DFT results

transition-state theory on r²SCAN+rVV10 (no better than guessing on published processes) predicts that the initial uptake of tricarbonyl(trimethylenemethane)ruthenium with no inhibitor on bare Ru(0001) versus amorphous Si2N2O with 1.7 NH2, 3.4 OH and 3.4 NH per nm² (precursor at 10 Pa) (remark: this method missed its lab check on sticking probabilities; first steps on ideal surfaces, not a film's selectivity; one patch of a glass that a learned potential made; the limits are for a further step that takes 1 s or no time; the slab has a lower form; this approach missed its lab check on selectivity; uptake on Ru(0001) may be too high) has a lower limit of log10 of the uptake rate on Ru(0001) over that on Si2N2O (150 °C) of 9.1, a lower limit of log10 of the uptake rate on Ru(0001) over that on Si2N2O (250 °C) of 8.3, a lower limit of log10 of the uptake rate on Ru(0001) over that on Si2N2O (350 °C) of 7.7, a upper limit of log10 of the uptake rate on Ru(0001) over that on Si2N2O (150 °C) of 12.5, a upper limit of log10 of the uptake rate on Ru(0001) over that on Si2N2O (250 °C) of 13.6 and a upper limit of log10 of the uptake rate on Ru(0001) over that on Si2N2O (350 °C) of 12.3.